| crystal | symmetry | system | theory | remark | result |
|---|---|---|---|---|---|
| α-cristobalite SiO2(101) with 4.9 single silanols per nm² | - | band of the C-C stretch of CH bonded to two C and Hf (the higher in wavenumber of 2 such; 2 modes per cell) at the reacting site after the step O-Hf(C5H5)(NMe2)2* → O-HfH(C5H5)(NMe2)* + MeN=CH2 (earlier: HfCp(NMe2)3 binds at O-H and loses NMe2 as HNMe2), 1.6 nm² cell | rev-vdW-DF2 | such values missed their lab check in r2SCAN+rVV10; the product may have lower forms | mean harmonic wavenumber weighted by IR intensity 1363 cm⁻¹ |
| 4H-SiC | P63mc, no. 186 | defect pair of phosphorus substituting for silicon and carbon on the silicon site, 4H polytype, charge +1, C1 symmetry, local vibrational mode: the highest of 7, mostly of atoms other than the defect's C and P, in a phonon gap | PBEsol at r2SCAN's lattice | its lab check passed, but had no case like this | harm. freq. 716 cm⁻¹ |
| Si(110) with adsorbed H covering the rest of the surface | - | band of the symmetric As-H stretch of AsH2 bonded to Si (mixed with the Si-H stretch of SiH bonded to three Si; one mode per cell) at the reacting site after the step AsH3(g) → AsH2* + H* (at two bonded surface atoms (bare Si and bare Si)), cell covering 1.3 square nanometres | rev-vdW-DF2 | the product may have lower forms | harm. freq. 2078 cm⁻¹ |
| α-Al2O3 | - | nitrogen substituting for oxygen, charge +3, C1 symmetry, local vibrational mode: the only one | HSE06 at r2SCAN's lattice | its lab check passed, but had no case like this; the structure may be metastable in r2SCAN; may lie within the host's longitudinal optical band | harm. freq. 965 cm⁻¹ |
| β-Si3N4(0001) surface terminated with 6.0 NH2 and 6.0 NH per nm² | - | band of the symmetric N-H stretch of hydrogen-bonded NH2 bonded to Si (one mode per cell) at the reacting site after the step N-H* + MoF6 → N-MoF5* + HF, cell covering 1.5 square nanometres | rev-vdW-DF2 | such values missed their lab check in r2SCAN+rVV10; the product may have lower forms | harm. freq. 3382 cm⁻¹ |
| baddeleyite-type HfO2 | - | defect pair of yttrium substituting for hafnium and nitrogen substituting for oxygen, charge +4, at a 3-fold site of O, C1 symmetry, local vibrational mode: the 3rd highest of 3 | PBEsol at r2SCAN's lattice | its lab check passed, but had no case like this | harm. freq. 877 cm⁻¹ |
| beta-Ga2O3 | - | defect pair of interstitial hydrogen and carbon substituting for oxygen, charge +3, at a 3-fold site of O, C1 but nearly Cs symmetry, local vibrational mode: the 3rd highest of 5, a bend or wag of H across its bond to C | r2SCAN meta-GGA | - | harm. freq. 1351 cm⁻¹; harmonic vibrational frequency of the deuterated defect (H → D) 991 cm⁻¹; ω_harm (¹²C → ¹³C at the defect's C) 1350 cm⁻¹ |
| Ge(110) with adsorbed H covering the rest of the surface | - | loss peak (mostly the Ge-H stretch of GeH bonded to three Ge) in the infrared difference spectrum (after less before, reacting groups only, field normal to the surface, 20 cm-1 line width) of the step Si2H6(g) → Si2H5* + H* (at two bonded surface atoms (bare Ge and bare Ge)), cell covering 1.4 square nanometres | r2SCAN+rVV10 | the product may have lower forms | harm. freq. 2021 cm⁻¹ |
| clean Si0.5Ge0.5(001)-2×1 | - | band of the Si-H stretch of SiH bonded to Ge and two Si (one mode per cell) at the reacting site after the step AsH3(g) → AsH2* + H* (at the two atoms of one dimer (bare Si and bare Si)), cell covering 2.5 square nanometres | DFT (PBEsol) | the product may have lower forms | harm. freq. 2094 cm⁻¹ |
| ZnO | - | silicon substituting for zinc, charge +2, C3v symmetry, local vibrational mode: the 3rd highest of 3, mostly of atoms other than the defect's Si | r2SCAN meta-GGA | its lab check passed, but had no case like this | harm. freq. 771 cm⁻¹ |